Calculated properties

## Rh₂Pt (100) surface (I4/mmm, tetragonal), 8.1-Å-thick slab
r2SCAN results
γ_surf: 2.48 J/m2

## Y₈CSe₃S₄ (R3̄m, rhombohedral), neutral vacancy on the selenium sublattice (VSe), 32-atom supercell, referenced to the pure elements
HSE06 results
remark: doubtful: it includes the strain energy of another functional's geometry
E_form: 4.10 eV